{"formula": "AlClF2* on Al-terminated NiAl(100)", "xc": "detailed balance with unit sticking on r2SCAN+rVV10//rev-vdW-DF2", "remark": "the same calculation in rev-vdW-DF2 missed its lab check on binding energies", "log10(k_d/s⁻¹) for desorption at 200 °C": -15.1, "log10(k_d/s⁻¹) for desorption at 300 °C": -9.5, "log10(k_d/s⁻¹) for desorption at 400 °C": -5.6}
{"formula": "amorphous In-Ga-Zn oxide (In:Ga:Zn = 1:4:1)", "case": "In atom (bonded to 6 O; 2.38 Å from the defect) at an O vacancy (charge +2; the missing O was bonded to 3 In and 1 Ga; nearest metals In at 2.4 Å, In at 2.5 Å, In at 2.5 Å, Ga at 2.5 Å and Ga at 3.2 Å)", "xc": "LAK on r2SCAN geometries", "remark": "such values missed their lab check, which had only other elements; a learned potential made the glass; includes a lasting rearrangement of the glass", "indium-115 quadrupolar coupling C_Q [MHz]": -206}
{"formula": "hydroxylated monoclinic HfO2(-111) surface (2.3 terminal OH/nm², 2.3 bridging OH/nm²)", "case": "Si atom (bonded to 2 H, and to O and Hf of the surface) of intact adsorbed SiH2, surface coverage 0.76 nm⁻²", "xc": "HSE06 ΔSCF on r2SCAN+rVV10 geometries", "remark": "its lab check passed, but had no case like this", "Si 2p3/2 binding energy (referenced to the vacuum level of the adsorbate-free surface, calibrated to one measured line) [eV]": 104.99}
{"formula": "gas-phase reaction MoH2Cp2 + Si(OCH3)(OSiH3)3 → MoH(OSi(OSiH3)3)Cp2 + CH4", "case": "second reactant: a molecular model of a methoxy group; surface modeled: silica", "xc": "ωB97M-V//ωB97X-D3(BJ)", "remark": "not checked against measurements", "Δ_rH(298 K) [kJ mol⁻¹]": -123.2, "ΔG_rxn (100 °C, 1 bar) [kJ mol⁻¹]": -94.5, "ΔG_rxn (200 °C, 1 bar) [kJ mol⁻¹]": -87.4, "ΔG_rxn (300 °C, 1 bar) [kJ mol⁻¹]": -80.5, "ΔG_rxn (400 °C, 1 bar) [kJ mol⁻¹]": -73.7}
{"formula": "bare GaP(001)(2×4) mixed-dimer surface", "case": "neutral As atom on P's site, 2.36 nm² simulation cell", "xc": "r2SCAN+rVV10", "remark": "this method missed its lab check", "E_seg (layer 7 → layer 1), negative if favorable [eV]": -0.33, "segregation energy from the seventh atomic layer to the third atomic layer (negative if favourable) [eV]": -0.15, "energy of segregation from the seventh to the fifth atomic layer, negative when favourable [eV]": -0.06}
{"formula": "reaction TaCl5* + Al* → TaCl4* + AlCl* on Al-terminated Al3Ta(110) precovered with 17.2 Al per nm²", "case": "periodic surface cell of 1.4 square nanometres", "xc": "rev-vdW-DF2", "breaking Ta-Cl bond distance at the TS [Å]": 3.29, "TS Cl···Al distance (bond formation) [Å]": 2.92, "ν_imag of the transition state (magnitude, slab frozen) [cm-1]": 40, "Bader charge on the adsorbate in the transition state (net) [e]": -1.08, "zero-point energy correction to the forward activation energy [eV]": -0.02}
{"formula": "α-cristobalite SiO2(101) surface with 4.9 single silanol groups per nm²", "case": "band of the Si-O stretch of OH bonded to Si (mixed with the bend of OH bonded to Si; motion of the slab's own bonds; the lower in wavenumber of 2 such; one mode per cell) at the reacting site after the step O-H* + Hf(MeCp)2Me(OMe) → O-Hf(MeCp)2Me* + MeOH, slab model with a cell area of 1.6 nm²", "xc": "PBEsol", "remark": "the product may have lower forms", "mean bond distance of the stretching bonds [Å]": 1.632}
{"formula": "HfO2/SiO2 on strained Si0.75Ge0.25(001) lattice-matched in plane to Si", "case": "Si atom (bonded to 1 H at 1.55 Å, 2 Si at 2.36 to 2.38 Å and 1 P at 2.37 Å; bonded to the added H and P; 1.3 Å into the Si0.75Ge0.25 from the Si0.75Ge0.25/SiO2 interface at the channel's upper face) at P on Si's site with added H (charge 0; 1.9 Å into the Si0.75Ge0.25 from the Si0.75Ge0.25/SiO2 interface at the channel's upper face) in a stack", "xc": "r2SCAN ΔSCF on HSE06 geometries", "remark": "atoms' shifts narrowly missed their lab check; one small model of the interface; the alloy is an ordered stand-in; the frozen core made Si's shifts 12% too large in test molecules", "defect-induced shift in the Si 2p binding energy of the same atom [eV]": 0.35}
{"formula": "monoclinic ZrO2", "sg": "No. 14", "case": "arsenic replacing oxygen, 4-fold Zr-coordinated O site, mean distance 2.21 Å, total magnetic moment 1 μB for q = +4 and 0 μB for q = +3", "xc": "r2SCAN", "remark": "it has rearranged away from the named sites; one charge is never the lowest (negative U); such values missed their lab check", "emission FWHM at 0 K for electron capture in charge state +4 [eV]": 0.49}
{"formula": "gaseous AlH3(OMe2)", "case": "name: (dimethyl ether)trihydridoaluminium", "xc": "binary-encounter-Bethe (BEB) theory on G0W0 levels//ωB97X-D3(BJ)", "remark": "not checked against measurements", "total electron ionization cross section at 100 eV [Å²]": 11.5, "total electron ionization cross section at 200 eV [Å²]": 8.97, "total electron ionization cross section at 500 eV [Å²]": 5.20, "total electron ionization cross section at 1000 eV [Å²]": 3.14}
{"formula": "4H-SiC", "sg": "No. 186", "case": "defect pair of vanadium replacing silicon and fluorine replacing carbon, 4H polytype, charge +1, spin 3/2, on the hexagonal site of C and the quasi-cubic site of Si, about C1 symmetry, nucleus: V with 3 C at 2.00 to 2.04 Å and 1 F at 2.05 Å, part of the defect and with the most spin", "xc": "HSE06", "remark": "transition-metal guests' couplings missed their lab check; this charge is never the stable one; a state with opposed spins is lower; the ground state is unsure; the orbital term is left out, and may be large", "smallest-magnitude principal value of the ⁵¹V hyperfine tensor [MHz]": -12.9, "middle ⁵¹V HFC tensor eigenvalue (sorted by absolute value) [MHz]": -47.3, "strongest principal component of the vanadium-51 hyperfine coupling [MHz]": -63.0, "core-polarization contribution to the isotropic ⁵¹V hyperfine coupling constant [MHz]": -160}
{"formula": "Sn substituting for In, with F added, near the a-HfO2/a-In2O3 interface", "case": "0.3 Å into the a-In2O3 from interface 1", "xc": "HISS", "remark": "one site in one model; its depth differs with its charge; not checked against measurements", "dissociation energy for release of a free F atom, E_F = E_CBM of a-In2O3 [eV]": 4.03}